Computed values

| formula | symmetry | method | heat of formation [eV atom⁻¹] |
|---|---|---|---|
| barium samarium zinc oxide BaSm2ZnO5 | Pnma | BLYP | -2.89 |